First-principles data

1. CdZnCl4 (space group C2/m): PBEsol+D3(BJ) (remark: without LO-TO splitting) highest-frequency Γ mode without LO–TO splitting 257 cm⁻¹